Simulation summary

formula	space group	theory	result
V2WSi6	C222	DFT-r2SCAN	lattice constant a 4.580 Å; b lattice parameter 7.906 Å; lattice constant c 6.368 Å; crystallographic density Dx 6.542 g/cc; average distance from each atom to its closest neighbor 2.475 Å
Ca3SeC3	Cmmm	DFT-HSE06	lattice constant a 5.550 Å; b lattice parameter 10.85 Å; lattice constant c 4.900 Å; crystallographic density Dx 2.648 g/cc; average distance from each atom to its closest neighbor 1.997 Å; shortest center-to-vertex distance in the Se coordination polyhedron 2.775 Å